r²SCAN+SOC run on TiTaN2 (space group P-3m1), neutral Ti-on-Ta antisite, 36-atom cell finished: D(E) averaged from about 0.4 eV below to about 0.4 eV above E_F = 0.534 states/eV per atom
GGA-PBE run on Ti3NbC2 (space group Imm2), Ta substituting for Ti (site 2 of 3), 16.7% Ta finished: D(E) averaged from about 0.4 eV below to about 0.4 eV above E_F = 0.673 states/eV per atom
GGA-PBE run on NbO8V2W (space group Cmm2), neutral niobium-on-vanadium antisite defect (site 2 of 2), 24-atom simulation cell finished: D(E) averaged from about 0.4 eV below to about 0.4 eV above E_F = 0.382 states/eV per atom, spin polarisation of the electronic states near the Fermi level = 20.88 %, total spin moment per cell = 4.74 μ_B, maximum spin magnetic moment on a single atom = 1.695 μ_B
vdW-DF-cx run on bcc chromium (remark: doubtful) finished: D(E) averaged from about 0.4 eV below to about 0.4 eV above E_F = 0.741 states/eV per atom
AM05 run on ordered NbW0.5Mo0.5 (space group P2/m), scandium dopant on a niobium site, x_Sc = 25% finished: D(E) averaged from about 0.4 eV below to about 0.4 eV above E_F = 0.951 states/eV per atom
r²SCAN run on copper germanium selenide (space group Cm), bismuth dopant on a germanium site, 1/5 substitution finished: D(E) averaged from about 0.4 eV below to about 0.4 eV above E_F = 0.205 states/eV per atom
GGA-PBEsol run on C3Hf4N (space group Pm-3m), neutral oxygen at an interstitial site, 32-atom simulation cell finished: D(E) averaged from about 0.4 eV below to about 0.4 eV above E_F = 0.177 states/eV per atom
GGA-PBEsol run on IrO8Ru3 (space group C2/m), neutral oxygen vacancy (site 3 of 3), 24-atom simulation cell finished: D(E) averaged from about 0.4 eV below to about 0.4 eV above E_F = 0.601 states/eV per atom